{"compound": "C18H10Cl2O2", "space_group": "P-1", "method": "HSE06", "calculated minimum direct energy gap [eV]": 2.91, "calculated band gap with SOC [eV]": 2.91}
{"compound": "KVP2S7", "space_group": "C2", "method": "r2SCAN", "magnitude of the V quadrupole coupling constant [MHz]": 9.77, "highest ν_NQR(V) [MHz]": 2.09, "electric field gradient Vzz at P [×10²¹ V/m²]": 3.29, "EFG asymmetry (P)": 0.34}
{"compound": "NiPt3Al4", "space_group": "R3", "method": "r2SCAN", "Ni 3d PDOS at EF (states/eV/Ni atom)": 0.28, "Pt 5d PDOS at EF (states/eV/Pt atom)": 0.11, "Al 3p PDOS at EF (states/eV/Al atom)": 0.13}
{"compound": "ScZr2In", "space_group": "I4/mmm", "method": "r2SCAN", "bandwidth of hyperbolic dispersion [eV]": 0.00, "average interband contribution to Im(ε) in the 800–2500 nm range": 35}
{"compound": "Cs3GeS3", "space_group": "C2/m", "method": "r²SCAN+rVV10", "elastic stiffness C46 [GPa]": -2.5}
{"compound": "BaCoSi2", "space_group": "Pmmn", "method": "r2SCAN", "density of electronic states at εF [per eV per atom]": 0.59}
{"compound": "Rb4CuAgP2", "space_group": "C2/m", "method": "r²SCAN+rVV10", "effective mass of holes normal to the (100) plane [mₑ]": 2.5, "hole effective mass along b [mₑ]": 3.3, "mh* (∥ c) [mₑ]": 4.1}
{"compound": "Sc2InAl", "space_group": "Pmmm", "method": "r2SCAN", "absorption cross section per particle volume (C_abs/V) for a small sphere immersed in water, 400 to 700 nm [μm²/μm³]": 15, "absorption cross section per particle volume (C_abs/V) for a small sphere immersed in water, 700 to 1350 nm [μm²/μm³]": 6.9}
{"compound": "SrCuCrSe3", "space_group": "Cmcm", "method": "r2SCAN", "density of electronic states at εF [per eV per atom]": 0.055}
{"compound": "Ba2CuTeO6", "space_group": "C2/m", "method": "HSE06", "calculated minimum direct energy gap [eV]": 3.47, "calculated band gap with SOC [eV]": 3.37}
{"compound": "Nb2Pd4Au3", "space_group": "C2/m", "method": "r2SCAN", "average Bader volume per Nb atom [Å3]": 12.9, "average Bader volume per Pd atom [Å3]": 16.0, "average Bader volume per Au atom [Å3]": 18.2}
{"compound": "RbBiCrCl6", "space_group": "C2", "method": "r²SCAN+U+rVV10", "magnitude of the Bi quadrupole coupling constant [MHz]": 111, "highest ν_NQR(Bi) [MHz]": 18.3, "electric field gradient Vzz at Cr [×10²¹ V/m²]": -6.99, "EFG asymmetry (Cr)": 0.02, "magnitude of the Cr quadrupole coupling constant [MHz]": 25.3, "highest ν_NQR(Cr) [MHz]": 12.7}
{"compound": "Cs2LiCrI6", "space_group": "P-3m1", "method": "HSE06", "calculated minimum direct energy gap [eV]": 2.04, "calculated band gap with SOC [eV]": 1.86}
{"compound": "Cs2AgLuBr6", "space_group": "Fm-3m", "method": "r²SCAN+rVV10 shifted to the HSE06 gap", "refractive index in the long-wavelength limit": 1.86, "ε∞": 3.47, "n(589 nm)": 1.91, "νd": 29, "direct absorption onset at α = 1 μm⁻¹ [eV]": 4.83, "calculated offset of the absorption onset above the band gap [eV]": 0.46}
{"compound": "HfTcCoSn", "space_group": "F-43m", "method": "r2SCAN", "solar absorptance of an opaque sample [%]": 47, "T_lum (film thickness 10 nm) [%]": 22, "average interband contribution to Im(ε) in the 800–2500 nm range": 23}
{"compound": "SrPaNb2O8", "space_group": "I-4", "method": "r2SCAN", "CBM effective mass [mₑ]": 12.00}